Computed values

Compound  Symmetry  Case  Method  Thermopower at 300 K for electron doping of 10²⁰ cm⁻³ in the DOS scattering model [μV/K]  Seebeck coefficient at 300 K and a hole concentration of 10²⁰ cm⁻³ (scattering rate proportional to the DOS) [μV/K]
Tl2ThTe3  C2/m  temperature: 300, doping: 20  scattering in proportion to the density of states in r2SCAN with spin-orbit coupling  -171  16